First-principles data

When Cd4HgZnSe6 [P3m1] is calculated with DFT (LDA) (remark: doubtful: it includes the strain energy of another functional's geometry), the energy of formation is -0.47 eV per atom.

When Hf2Nb2CN3 [P-3m1, No. 164] is calculated with DFT (PBEsol), the energy of formation is -1.30 eV per atom.

We ran hybrid DFT (HSE06) on AgNi2Co3 [P4/mmm, No. 123] and found that its energy of formation is 0.00 eV per atom.

We ran WC on KSnS3 [P-1] and found that its energy of formation is -0.77 eV per atom.

We ran DFT (PBEsol) on SrZnSi [I41md, No. 109] and found that its energy of formation is -0.39 eV per atom.

We ran SCAN+rVV10 on Ba2SiTe4 [P21/m] and found that its energy of formation is -1.20 eV per atom.

When Ga3Al2P4Bi [R3m, No. 160] is calculated with SOGGA, the energy of formation is -0.25 eV per atom.

We ran DFT (PBEsol) on ScZrN [P3m1, No. 156] and found that its energy of formation is -1.33 eV per atom.

When MnFe2Pt [I4/mmm, No. 139] is calculated with DFT (r2SCAN) (remark: not the ground state), the energy of formation is -0.19 eV per atom.

We ran TM on Au4SiP [R-3m, No. 166] and found that its energy of formation is 0.18 eV per atom.

When Ni8LiCu3 [P-3m1] is calculated with mBEEF (remark: doubtful: it includes the strain energy of another functional's geometry), the energy of formation is 0.00 eV per atom.

When YSc2In3N6 [P-3m1, No. 164] is calculated with DFT (r2SCAN), the energy of formation is -1.00 eV per atom.

When GaAlBAs3 [P3m1, No. 156] is calculated with DFT (PBEsol), the energy of formation is -0.07 eV per atom.

When ZrNi4Sn [F-43m] is calculated with hybrid DFT (HSE06) (remark: doubtful: it includes the strain energy of another functional's geometry), the energy of formation is -0.33 eV per atom.

We ran hybrid DFT (HSE06) on W3Te4S2 [P1, No. 1] (remark: doubtful: it includes the strain energy of another functional's geometry) and found that its energy of formation is -0.36 eV per atom.

When EuMn2As2 [P-3m1, No. 164] is calculated with DFT (PBEsol) (remark: not the ground state), the energy of formation is -0.53 eV per atom.

When Mg2YPd3 [P4/mmm] is calculated with hybrid DFT (HSE06), the energy of formation is -0.89 eV per atom.

When TiPtAuZn [I-4m2, No. 119] is calculated with mBEEF (remark: doubtful: it includes the strain energy of another functional's geometry), the energy of formation is -0.64 eV per atom.

We ran LAK on Ag3BiTe4 [C2/m, No. 12] (remark: doubtful: it includes the strain energy of another functional's geometry) and found that its energy of formation is -0.02 eV per atom.

We ran hybrid DFT (HSE06) on TaTi3C4 [Cmmm, No. 65] and found that its energy of formation is -1.01 eV per atom.

When VTe2 [P63mc] is calculated with DFT (PBEsol) (remark: doubtful: it includes the strain energy of another functional's geometry), the energy of formation is -0.25 eV per atom.

We ran hybrid DFT (HSE06) on TaW2 [Cmmm] (remark: doubtful: it includes the strain energy of another functional's geometry) and found that its energy of formation is -0.10 eV per atom.

When BeHgCdSe3 [Imm2, No. 44] is calculated with DFT (PBEsol), the energy of formation is -0.46 eV per atom.

When Ti2VSi2 [P4/mbm, No. 127] is calculated with DFT (r2SCAN), the energy of formation is -0.75 eV per atom.